Simulation summary

amorphous (In<sub>2</sub>O<sub>3</sub>)<sub>0.604</sub>(Ga<sub>2</sub>O<sub>3</sub>)<sub>0.126</sub>(ZnO)<sub>0.198</sub>(Al<sub>2</sub>O<sub>3</sub>)<sub>0.072</sub> by r2SCAN+rVV10 (remark: a learned potential made the glass; this method failed its lab check; its conductivities tend to be low) => κ at 300 K in the Allen-Feldman model 0.780 W/mK, thermal diffusivity at 300 K 0.309 mm²/s
amorphous Si<sub>0.79</sub>B<sub>0.13</sub>Mg<sub>0.08</sub>O<sub>0.587</sub>N<sub>0.845</sub> by r2SCAN+rVV10 (remark: a learned potential made the glass) => harmonic lattice specific heat C<sub>V</sub> at 100 K 0.203 J g⁻¹ K⁻¹, harmonic lattice specific heat C<sub>V</sub> at 150 K 0.359 J g⁻¹ K⁻¹, harmonic lattice specific heat C<sub>V</sub> at 200 K 0.501 J g⁻¹ K⁻¹, harmonic lattice specific heat C<sub>V</sub> at 250 K 0.625 J g⁻¹ K⁻¹, harmonic lattice specific heat C<sub>V</sub> at 300 K 0.730 J g⁻¹ K⁻¹, harmonic lattice specific heat C<sub>V</sub> at 400 K 0.889 J g⁻¹ K⁻¹